Computed values

β-manganese selenide; r²SCAN+rVV10 with the gap of HSE06, with independent particles; film's extinction coefficient k at 193 nm: 1.04; film's refractive index n at 193 nm: 2.06
lead hafnate (R-3, rhombohedral); r²SCAN with the gap of HSE06, with independent particles; film's extinction coefficient k at 193 nm: 1.22; film's refractive index n at 193 nm: 2.20
chalcopyrite lithium aluminum telluride; r²SCAN+rVV10 with the gap of HSE06, with independent particles; film's extinction coefficient k at 193 nm: 2.24; film's refractive index n at 193 nm: 2.09
YMgAu4 (F-43m, cubic); r²SCAN, with independent particles; film's extinction coefficient k at 193 nm: 1.64; film's refractive index n at 193 nm: 1.55
B2 ruthenium aluminide; r²SCAN, with independent particles; film's extinction coefficient k at 193 nm: 0.80; film's refractive index n at 193 nm: 2.29; thickness for an optical density of 3 at 193 nm: 130 nm
As2O2S (P2_1/c, monoclinic); r²SCAN+rVV10 with the gap of HSE06, with independent particles; film's extinction coefficient k at 193 nm: 1.46; film's refractive index n at 193 nm: 2.45
sodium dimolybdate (Cmce, orthorhombic); r²SCAN with the gap of HSE06, with independent particles; film's extinction coefficient k at 193 nm: 1.49; film's refractive index n at 193 nm: 2.37
ReRu2Al3Ge2 (P4mm, tetragonal); r²SCAN, with independent particles; film's extinction coefficient k at 193 nm: 2.66; film's refractive index n at 193 nm: 2.70; thickness for an optical density of 3 at 193 nm: 38 nm
SrBi2O4 (C2/m, monoclinic); r²SCAN with the gap of HSE06, with independent particles; film's extinction coefficient k at 193 nm: 1.18; film's refractive index n at 193 nm: 2.23
K2Pt3HfS6 (R-3m, rhombohedral); r²SCAN with the gap of HSE06, with independent particles; film's extinction coefficient k at 193 nm: 1.58; film's refractive index n at 193 nm: 2.32
PrBr2 (I4/mmm); r²SCAN, with independent particles; film's extinction coefficient k at 193 nm: 1.42; film's refractive index n at 193 nm: 2.97
MgIn4ON4 (Cmc2_1, orthorhombic); r²SCAN+rVV10 with the gap of HSE06, with independent particles; film's extinction coefficient k at 193 nm: 1.18; film's refractive index n at 193 nm: 2.19
SrCa6Pd3O12 (P2/c, monoclinic); r²SCAN with the gap of HSE06, with independent particles; film's extinction coefficient k at 193 nm: 1.21; film's refractive index n at 193 nm: 2.26
Ge4SiO4Se6 (I-4); r²SCAN with the gap of HSE06, with independent particles; film's extinction coefficient k at 193 nm: 0.96; film's refractive index n at 193 nm: 2.25
Y2CuP2 (P6_3/mmc, hexagonal); r²SCAN, with independent particles; film's extinction coefficient k at 193 nm: 1.79; film's refractive index n at 193 nm: 2.01; thickness for an optical density of 3 at 193 nm: 59 nm
Pt6GaAl (Fm-3m, cubic); r²SCAN, with independent particles; film's extinction coefficient k at 193 nm: 1.55; film's refractive index n at 193 nm: 1.80
wolframite-type gallium niobate; r²SCAN with the gap of HSE06, with independent particles; film's extinction coefficient k at 193 nm: 1.42; film's refractive index n at 193 nm: 2.67
Ta2CAs2 (R-3m); r²SCAN, with independent particles; film's extinction coefficient k at 193 nm: 2.41; film's refractive index n at 193 nm: 1.72
lead metastannate (R3c, rhombohedral); r²SCAN+rVV10 with the gap of HSE06, with independent particles; film's extinction coefficient k at 193 nm: 1.25; film's refractive index n at 193 nm: 3.01
SrMg3GeN4 (P42/m); r²SCAN with the gap of HSE06, with independent particles; film's extinction coefficient k at 193 nm: 1.02; film's refractive index n at 193 nm: 2.10
HfIr (Cmcm); r²SCAN, with independent particles; film's extinction coefficient k at 193 nm: 2.57; film's refractive index n at 193 nm: 1.94; thickness for an optical density of 3 at 193 nm: 41 nm
Ni3Cu (Pm-3m); r²SCAN, with independent particles; film's extinction coefficient k at 193 nm: 1.91; film's refractive index n at 193 nm: 1.18; thickness for an optical density of 3 at 193 nm: 58 nm
La5Mg2N6 (P6_3/mmc, hexagonal); r²SCAN, with independent particles; film's extinction coefficient k at 193 nm: 1.32; film's refractive index n at 193 nm: 2.16
PrRu4B4 (P42/n); r²SCAN, with independent particles; film's extinction coefficient k at 193 nm: 1.97; film's refractive index n at 193 nm: 1.83; thickness for an optical density of 3 at 193 nm: 54 nm
zinc-blende ZnS (F-43m, cubic); r²SCAN+rVV10 with the gap of HSE06, with independent particles; film's extinction coefficient k at 193 nm: 0.80; film's refractive index n at 193 nm: 3.17
Ru2TiSb (I4/mmm, tetragonal); r²SCAN+rVV10, with independent particles; film's extinction coefficient k at 193 nm: 2.08; film's refractive index n at 193 nm: 1.86; thickness for an optical density of 3 at 193 nm: 51 nm
Sb4O4BrF3 (P-1, triclinic); r²SCAN+rVV10 with the gap of HSE06, with independent particles; film's extinction coefficient k at 193 nm: 1.14; film's refractive index n at 193 nm: 2.22
MgRhBi (Ima2, orthorhombic); r²SCAN+rVV10, with independent particles; film's extinction coefficient k at 193 nm: 2.03; film's refractive index n at 193 nm: 1.40; thickness for an optical density of 3 at 193 nm: 54 nm
BaIr2B2 (I4/mmm); r²SCAN, with independent particles; film's extinction coefficient k at 193 nm: 1.63; film's refractive index n at 193 nm: 2.06; thickness for an optical density of 3 at 193 nm: 65 nm
Pt7Cu (Fm-3m, cubic); r²SCAN, with independent particles; film's extinction coefficient k at 193 nm: 1.23; film's refractive index n at 193 nm: 1.42
Gd2Y2O4TeF2 (R-3m, rhombohedral); r²SCAN with the gap of HSE06, with independent particles; film's extinction coefficient k at 193 nm: 1.00; film's refractive index n at 193 nm: 2.61
TaNbO4 (Cmmm, orthorhombic); r²SCAN, with independent particles; film's extinction coefficient k at 193 nm: 1.44; film's refractive index n at 193 nm: 2.11; thickness for an optical density of 3 at 193 nm: 73 nm